Simulation summary

compound & space group & theory & computed least direct gap [eV] \\
\hline
orthorhombic AgZn$_{2}$InSe$_{4}$ & Pmn2$_{1}$ & HSE06 & 1.60 \\
triclinic NH$_{4}$Mo$_{2}$F$_{13}$ & P1 & HSE06 & 4.89 \\